Calculated properties

| Crystal | Case | Method | Result |
|---|---|---|---|
| wurtzite aluminium nitride | Y atom occupying an Al lattice site next to a Ca atom occupying an Al lattice site (YAl–CaAl), charge +1, spin 1, about Cs symmetry, nucleus: N with 3 Al at 1.90 to 1.95 Å and 1 Ca at 2.21 Å, with the most spin, mean of 2 alike | HSE06 | ¹⁴N Fermi contact hyperfine constant 12.0 MHz; axial part b of the ¹⁴N hyperfine interaction (A∥ = a_iso + 2b) 17.9 MHz; ¹⁴N nuclear quadrupole coupling constant 5.13 MHz; quadrupole asymmetry parameter 0.03; atomic spin population (Voronoi partitioning) 0.754 electrons; s-orbital spin population in the atom's PAW sphere 0.018 electrons |
| α-gallium mononitride | Li atom occupying a Ga lattice site next to an In atom occupying a Ga lattice site (LiGa–InGa), charge 0, spin 1, about C1 symmetry, nucleus: N with 3 Ga at 1.94 to 1.95 Å and 1 Li at 2.24 Å, 3.55 Å from the atom with the most spin | DD-PBE0 on HSE06 geometries | ¹⁴N Fermi contact hyperfine constant 11.9 MHz; axial part b of the ¹⁴N hyperfine interaction (A∥ = a_iso + 2b) 16.3 MHz; ¹⁴N nuclear quadrupole coupling constant 3.70 MHz; atomic spin population (Voronoi partitioning) 0.697 electrons |